At the HSE06 ΔSCF on r2SCAN+rVV10 geometries level, a surface O atom (bonded to O and 3 Hf; 2.2 Å below the adsorbate-free surface's top heavy atom) beside reacted F2 (split into 2 × F (on Hf)) on bare (-111) surface of monoclinic HfO2 (coverage = 0.76/nm2) (remark: its lab check passed, but had no case like this; other products may be lower; less sure, as electrons probably drifted into a level that the hole pulls down) shows a core-level O 1s binding energy (from the vacuum level of the adsorbate-free surface, calibrated to one measured line) of 538.08 eV and a core-level O 1s binding-energy shift (relative to the substrate's own line) of 2.59 eV.
According to r2SCAN ΔSCF on r2SCAN+rVV10 geometries, a surface O atom (bonded to 2 H and Al; donating an H bond to O; 0.1 Å below the adsorbate-free surface's top heavy atom) beside reacted MeSO3H (split into CH3O3S (on Al) and H (on O)) on non-crystalline Al2O3 carrying 7.2 OH per nm² of surface (coverage = 0.90/nm2) (remark: its lab check passed, but had no case like this; one small patch, and a learned potential made the glass; the surface is metastable, as it has a lower form; other products may be lower) has a core-level O 1s binding energy (from the vacuum level of the adsorbate-free surface, calibrated to one measured line) of 539.97 eV, a core-level O 1s binding-energy shift (relative to the substrate's own line) of 3.94 eV, an initial-state part of the O 1s shift (relative to the substrate's own line) of 2.57 eV and a final-state (screening) part of the O 1s shift (relative to the substrate's own line) of 1.37 eV.
At the HSE06 ΔSCF on r2SCAN+rVV10 geometries level, a surface O atom (bonded to Ga, and to Si of the adsorbate; 0.2 Å below the adsorbate-free surface's top heavy atom) beside reacted SiCl4 (split into Cl3Si (on O and Zn) and Cl (on Ga)) on clean amorphous InGaZnO4 surface (coverage = 0.86/nm2) (remark: its lab check passed, but had no case like this; one small patch, and a learned potential made the glass; other products may be lower) shows a core-level O 1s binding energy (from the vacuum level of the adsorbate-free surface, calibrated to one measured line) of 537.40 eV and a core-level O 1s binding-energy shift (relative to the substrate's own line) of 1.35 eV.
At the PBEsol ΔSCF on r2SCAN+rVV10 geometries level, an O atom (in C3H9GeO3; bonded to C and Ge, and to Cu of the surface; one of 2 alike) of reacted Ge(OMe)4 (split into C3H9GeO3 (on Cu) and CH3O (on Cu)) on uncovered (111) face of copper (coverage = 1.14/nm2) (remark: its lab check passed, but had no case like this; other products may be lower) shows a core-level O 1s binding energy (from the Fermi level, calibrated to one measured line) of 531.47 eV.
According to HSE06 ΔSCF on r2SCAN+rVV10 geometries, a surface O atom (bonded to H and Si, and to Hf of the adsorbate; 0.1 Å below the adsorbate-free surface's top heavy atom; one of 2 alike) beside the adsorbed product of the step O-H* + HfCl4 → O-HfCl3* + HCl on fully OH-functionalized Si(111), one OH per top-layer atom (coverage = 0.87/nm2) (remark: its lab check passed, but had no case like this; an idealized termination; the product may have lower forms) has a core-level O 1s binding energy (from the vacuum level of the adsorbate-free surface, calibrated to one measured line) of 537.22 eV.
According to HSE06 ΔSCF on r2SCAN+rVV10 geometries, an O atom (in a molecule with no bond to the surface; bonded to H and C; donating an H bond to O) of intact adsorbed tBuCOOH on non-crystalline SiO2 carrying 4.1 OH per nm² of surface (coverage = 0.69/nm2) (remark: its lab check passed, but had no case like this; one small patch, and a learned potential made the glass; the surface is metastable, as it has a lower form) has a core-level O 1s binding energy (from the vacuum level of the adsorbate-free surface, calibrated to one measured line) of 539.48 eV and a core-level O 1s binding-energy shift (relative to the substrate's own line) of 1.31 eV.
According to RPBE ΔSCF on r2SCAN+rVV10 geometries, a surface O atom (bonded to 3 Ir, and to Ti of the adsorbate; 0.1 Å above the adsorbate-free surface's top heavy atom) beside intact adsorbed TiCl4 on Ir(111)-(2×2)-O (θ = 1/4, fcc sites) (coverage = 0.98/nm2) (remark: its lab check passed, but had no case like this) has a core-level O 1s binding energy (from the Fermi level, calibrated to one measured line) of 530.58 eV.
At the PBEsol ΔSCF on r2SCAN+rVV10 geometries level, an O atom (bonded to C; O-C 1.13 Å) of intact adsorbed Mo(CO)6 on O-covered Mo(110) (0.50 ML, threefold sites, 2×1) (coverage = 0.89/nm2) (remark: its lab check passed, but had no case like this; at best metastable, as a reacted form is lower) shows a core-level O 1s binding energy (from the Fermi level, calibrated to one measured line) of 533.07 eV.
According to RPBE ΔSCF on r2SCAN+rVV10 geometries, an O atom (bonded to H and C; donating an H bond to O) of intact adsorbed CF3COOH on Ru(0001) with a quarter monolayer of atomic oxygen adsorbed at hcp hollows in a (2×2) arrangement (coverage = 0.99/nm2) (remark: its lab check passed, but had no case like this) has a core-level O 1s binding energy (from the Fermi level, calibrated to one measured line) of 533.17 eV.